Simulation summary

We ran SevenNet-0 (machine-learned potential) on BaLaMg$_{2}$ (space group Fm$\bar{3}$m, #225) and found that its polycrystalline longitudinal sound velocity is 2.999 km s⁻¹, its aggregate shear-wave velocity V$_{S}$ is 1.454 km s⁻¹ and its Debye characteristic temperature from elastic data is 147.4 K.
When PbTe$_{4}$Zn$_{3}$ (space group P$\bar{4}$3m, #215) (at the lattice parameters of Cd$_{3}$PbTe$_{4}$) is calculated with MACE-MPA-0 (machine-learned potential), the polycrystalline longitudinal sound velocity is 2.480 km s⁻¹, the aggregate shear-wave velocity V$_{S}$ is 1.096 km s⁻¹ and the Debye characteristic temperature from elastic data is 107.3 K.
We ran SevenNet-0 (machine-learned potential) on Ag$_{7}$Cd (space group Fm$\bar{3}$m, #225) and found that its polycrystalline longitudinal sound velocity is 3.319 km s⁻¹, its aggregate shear-wave velocity V$_{S}$ is 1.252 km s⁻¹ and its Debye characteristic temperature from elastic data is 160.2 K.
We ran MACE-MPA-0 (machine-learned potential) on Fe6AlSnC2 (space group Fm-3m) and found that its polycrystalline longitudinal sound velocity is 6.781 km s⁻¹, its aggregate shear-wave velocity V$_{S}$ is 3.807 km s⁻¹ and its Debye characteristic temperature from elastic data is 565.4 K.
When Ba$_{6}$O$_{8}$Sn (space group Fm$\bar{3}$m, #225) (at the lattice parameters of Sr$_{6}$SnO$_{8}$) is calculated with SevenNet-0 (machine-learned potential), the polycrystalline longitudinal sound velocity is 5.647 km s⁻¹, the aggregate shear-wave velocity V$_{S}$ is 2.435 km s⁻¹ and the Debye characteristic temperature from elastic data is 313.8 K.
We ran HSE06 on AlHf$_{3}$ (space group Pm$\bar{3}$n, #223) and found that its polycrystalline longitudinal sound velocity is 4.070 km s⁻¹, its aggregate shear-wave velocity V$_{S}$ is 2.297 km s⁻¹ and its Debye characteristic temperature from elastic data is 276.4 K.
We ran PBEsol on Cl$_{6}$Mn$_{2}$Pb (space group P$\bar{3}$1m, #162) and found that its polycrystalline longitudinal sound velocity is 3.828 km s⁻¹, its aggregate shear-wave velocity V$_{S}$ is 1.872 km s⁻¹ and its Debye characteristic temperature from elastic data is 214.9 K.
When HfO$_{6}$PtSr$_{2}$ (space group Fm$\bar{3}$m, #225) is calculated with MACE-MPA-0 (machine-learned potential), the polycrystalline longitudinal sound velocity is 5.798 km s⁻¹, the aggregate shear-wave velocity V$_{S}$ is 3.151 km s⁻¹ and the Debye characteristic temperature from elastic data is 440.3 K.
We ran r2SCAN on NiPt$_{2}$ (space group Cmcm, #63) (at the lattice parameters of Ir$_{2}$Ni) and found that its polycrystalline longitudinal sound velocity is 5.047 km s⁻¹, its aggregate shear-wave velocity V$_{S}$ is 2.434 km s⁻¹ and its Debye characteristic temperature from elastic data is 345.6 K.
When Co$_{3}$IrNi$_{2}$Ta$_{2}$ (space group Cmmm, #65) is calculated with PBEsol, the polycrystalline longitudinal sound velocity is 5.668 km s⁻¹, the aggregate shear-wave velocity V$_{S}$ is 3.143 km s⁻¹ and the Debye characteristic temperature from elastic data is 452.0 K.
We ran PET-OMat-S (machine-learned potential) on Mo4Co4SiGe3 (space group P-43m) and found that its polycrystalline longitudinal sound velocity is 5.632 km s⁻¹, its aggregate shear-wave velocity V$_{S}$ is 2.756 km s⁻¹ and its Debye characteristic temperature from elastic data is 375.2 K.
When AuCu3-type LaPd$_{3}$ is calculated with PET-OMAD-S (machine-learned potential), the polycrystalline longitudinal sound velocity is 5.987 km s⁻¹, the aggregate shear-wave velocity V$_{S}$ is 3.254 km s⁻¹ and the Debye characteristic temperature from elastic data is 415.5 K.
When Co$_{2}$GaSc (space group Cmcm, #63) is calculated with PBEsol, the polycrystalline longitudinal sound velocity is 5.532 km s⁻¹, the aggregate shear-wave velocity V$_{S}$ is 2.848 km s⁻¹ and the Debye characteristic temperature from elastic data is 398.9 K.
We ran MACE-MPA-0 (machine-learned potential) on AlBaO$_{3}$ (space group Pm$\bar{3}$m, #221) (at the lattice parameters of BaInO$_{3}$) and found that its polycrystalline longitudinal sound velocity is 4.347 km s⁻¹, its aggregate shear-wave velocity V$_{S}$ is 2.616 km s⁻¹ and its Debye characteristic temperature from elastic data is 344.1 K.
We ran BEEF-vdW on NiPt$_{2}$Y (space group P4/mmm, #123) and found that its polycrystalline longitudinal sound velocity is 4.167 km s⁻¹, its aggregate shear-wave velocity V$_{S}$ is 2.226 km s⁻¹ and its Debye characteristic temperature from elastic data is 288.5 K.
When F$_{6}$K$_{2}$Pd (space group Fm$\bar{3}$m, #225) is calculated with PET-MAD-S 1.6 (machine-learned potential), the polycrystalline longitudinal sound velocity is 3.302 km s⁻¹, the aggregate shear-wave velocity V$_{S}$ is 1.759 km s⁻¹ and the Debye characteristic temperature from elastic data is 235.9 K.
We ran SevenNet-l3i5 (machine-learned potential) on InSnV$_{6}$ (space group Pm$\bar{3}$, #200) and found that its polycrystalline longitudinal sound velocity is 5.254 km s⁻¹, its aggregate shear-wave velocity V$_{S}$ is 2.130 km s⁻¹ and its Debye characteristic temperature from elastic data is 288.3 K.
We ran MACE-MPA-0 (machine-learned potential) on AlCuScZn (space group F$\bar{4}$3m, #216) and found that its polycrystalline longitudinal sound velocity is 5.344 km s⁻¹, its aggregate shear-wave velocity V$_{S}$ is 2.916 km s⁻¹ and its Debye characteristic temperature from elastic data is 388.6 K.
When AlGaOSc$_{6}$ (space group P4/nmm, #129) is calculated with PBEsol, the polycrystalline longitudinal sound velocity is 6.328 km s⁻¹, the aggregate shear-wave velocity V$_{S}$ is 3.659 km s⁻¹ and the Debye characteristic temperature from elastic data is 458.8 K.
When Cs2RbCrF6 (space group Fm-3m) is calculated with MACE-MPA-0 (machine-learned potential), the polycrystalline longitudinal sound velocity is 3.428 km s⁻¹, the aggregate shear-wave velocity V$_{S}$ is 1.797 km s⁻¹ and the Debye characteristic temperature from elastic data is 217.0 K.
We ran PBEsol on BiLu$_{4}$P$_{3}$ (space group Pm$\bar{3}$m, #221) and found that its polycrystalline longitudinal sound velocity is 4.203 km s⁻¹, its aggregate shear-wave velocity V$_{S}$ is 2.514 km s⁻¹ and its Debye characteristic temperature from elastic data is 293.4 K.
When GeHf$_{5}$N$_{8}$ (space group F$\bar{4}$3m, #216) is calculated with PET-OMAD-S (machine-learned potential), the polycrystalline longitudinal sound velocity is 5.857 km s⁻¹, the aggregate shear-wave velocity V$_{S}$ is 3.114 km s⁻¹ and the Debye characteristic temperature from elastic data is 446.4 K.
When ZrRuCoGa (space group F-43m) is calculated with PET-OMat-S (machine-learned potential), the polycrystalline longitudinal sound velocity is 5.622 km s⁻¹, the aggregate shear-wave velocity V$_{S}$ is 2.968 km s⁻¹ and the Debye characteristic temperature from elastic data is 402.4 K.
We ran PET-OMat-S (machine-learned potential) on CuRuScSn (space group F$\bar{4}$3m, #216) (at the lattice parameters of ScCoCuSn) and found that its polycrystalline longitudinal sound velocity is 4.990 km s⁻¹, its aggregate shear-wave velocity V$_{S}$ is 1.982 km s⁻¹ and its Debye characteristic temperature from elastic data is 266.9 K.
When As$_{2}$Ga$_{5}$P$_{2}$Sb (space group C2, #5) is calculated with PBEsol, the polycrystalline longitudinal sound velocity is 5.080 km s⁻¹, the aggregate shear-wave velocity V$_{S}$ is 2.959 km s⁻¹ and the Debye characteristic temperature from elastic data is 345.8 K.
We ran MACE-MPA-0 (machine-learned potential) on AuFe$_{4}$Mo (space group F$\bar{4}$3m, #216) and found that its polycrystalline longitudinal sound velocity is 5.316 km s⁻¹, its aggregate shear-wave velocity V$_{S}$ is 2.913 km s⁻¹ and its Debye characteristic temperature from elastic data is 413.6 K.
When CoIrScSi (space group F$\bar{4}$3m, #216) is calculated with PET-OMat-S (machine-learned potential), the polycrystalline longitudinal sound velocity is 5.144 km s⁻¹, the aggregate shear-wave velocity V$_{S}$ is 2.345 km s⁻¹ and the Debye characteristic temperature from elastic data is 327.1 K.
We ran PBEsol on Mg$_{2}$Ni$_{3}$Pt$_{3}$ (space group Pmmm, #47) and found that its polycrystalline longitudinal sound velocity is 4.756 km s⁻¹, its aggregate shear-wave velocity V$_{S}$ is 2.516 km s⁻¹ and its Debye characteristic temperature from elastic data is 352.5 K.
When Mo$_{3}$O$_{12}$Re (space group Im$\bar{3}$m, #229) is calculated with PBEsol, the polycrystalline longitudinal sound velocity is 8.782 km s⁻¹, the aggregate shear-wave velocity V$_{S}$ is 4.875 km s⁻¹ and the Debye characteristic temperature from elastic data is 679.4 K.
Experimentally, CdSe (P63mc) has a longitudinal speed of sound of 3.86 km/s (300 K) and a Debye temperature of 181 K. Experimentally, CdSe (hexagonal, class 6mm, P63mc) has a transverse speed of sound of 1.54 km/s (piezoelectrically stiffened shear mode v4D). When zinc-blende CdSe (space group F-43m) is calculated with CHGNet 0.3.0 (machine-learned potential), the polycrystalline longitudinal sound velocity is 3.584 km s⁻¹, the aggregate shear-wave velocity V$_{S}$ is 1.601 km s⁻¹ and the Debye characteristic temperature from elastic data is 173.3 K.
When P$_{2}$Pd (space group Pa$\bar{3}$, #205) is calculated with PET-OMat-S (machine-learned potential), the polycrystalline longitudinal sound velocity is 6.466 km s⁻¹, the aggregate shear-wave velocity V$_{S}$ is 3.671 km s⁻¹ and the Debye characteristic temperature from elastic data is 483.0 K.
We ran SevenNet-l3i5 (machine-learned potential) on Ca$_{3}$O$_{4}$Sr (space group Pm$\bar{3}$m, #221) and found that its polycrystalline longitudinal sound velocity is 7.010 km s⁻¹, its aggregate shear-wave velocity V$_{S}$ is 4.142 km s⁻¹ and its Debye characteristic temperature from elastic data is 552.3 K.